Relaxed structures from a DFT study of a free-standing 1.84 nm thick (001) film of PdSi (Pnma); 24 atomic layers, both faces Si-terminated and cut 0.73 Å above the next Pd layer

They can include metastable forms, forms that only their symmetry keeps from distorting, and reference structures, such as a clean host or a free molecule. Many lattices were held, and may come from another functional.

A film (12 Pd and 12 Si atoms), relaxed in PBEsol:
24
Lattice="3.4497 0 0 0 5.5894 0 0 0 32.5" pbc="T T F"
Si 0.862 4.547 7.74
Pd 2.587 2.881 8.392
Pd 2.587 0.022 9.058
Si 0.862 1.773 9.668
Si 2.587 3.802 10.639
Pd 0.862 5.57 11.363
Pd 0.862 2.769 12.054
Si 2.587 0.996 12.761
Si 0.862 4.595 13.667
Pd 2.587 2.821 14.369
Pd 2.587 0.025 15.096
Si 0.862 1.808 15.798
Si 2.587 3.781 16.702
Pd 0.862 5.564 17.404
Pd 0.862 2.768 18.131
Si 2.587 0.994 18.833
Si 0.862 4.593 19.739
Pd 2.587 2.82 20.446
Pd 2.587 0.019 21.137
Si 0.862 1.788 21.861
Si 2.587 3.817 22.832
Pd 0.862 5.567 23.442
Pd 0.862 2.708 24.108
Si 2.587 1.043 24.76

A film (12 Pd and 12 Si atoms), relaxed in r2SCAN:
24
Lattice="3.4497 0 0 0 5.5894 0 0 0 32.5" pbc="T T F"
Si 0.862 4.563 7.609
Pd 2.587 2.879 8.325
Pd 2.587 0.009 8.966
Si 0.862 1.781 9.616
Si 2.587 3.798 10.567
Pd 0.862 5.58 11.32
Pd 0.862 2.78 12.003
Si 2.587 0.991 12.742
Si 0.862 4.601 13.63
Pd 2.587 2.81 14.36
Pd 2.587 0.014 15.079
Si 0.862 1.807 15.804
Si 2.587 3.782 16.696
Pd 0.862 5.575 17.421
Pd 0.862 2.78 18.14
Si 2.587 0.989 18.87
Si 0.862 4.598 19.758
Pd 2.587 2.81 20.497
Pd 2.587 0.009 21.18
Si 0.862 1.792 21.933
Si 2.587 3.809 22.884
Pd 0.862 5.58 23.534
Pd 0.862 2.71 24.175
Si 2.587 1.026 24.891
